DFT results

1. MgPdO$_{2}$ (R-3m): DFT-PBEsol density 6.540 g cm⁻³, avg. NN distance r$_{NN}$ 2.135 Å, a-axis lattice constant 3.070 Å, lattice parameter c 15.19 Å, Pd-site bond length averaged over the 6 nearest neighbours 2.276 Å